{"formula": "Sc6IrTe2", "sg": "P-62m", "case": "(11-20) slab, Sc-terminated, with 2 Sc and IrTe2 beneath", "xc": "r2SCAN", "workfunction [eV]": 3.28}
{"formula": "TlLaGeSe4", "sg": "Pbca", "case": "vanadium substituting for Ge", "xc": "r2SCAN+rVV10 with HSE06 band edges", "number of unpaired electrons in the +1 charge state": 0.00, "number of unpaired electrons in the 0 charge state": 1, "number of unpaired electrons in the -1 charge state": 2}